DFT results

r2SCAN run on Ga2O3 (R-3), at 3 GPa finished: computed smallest direct gap = 3.907 eV [lab value: Ga2O3 (β, C2/m) at ambient pressure: smallest direct gap = 4.9 eV (ARPES)]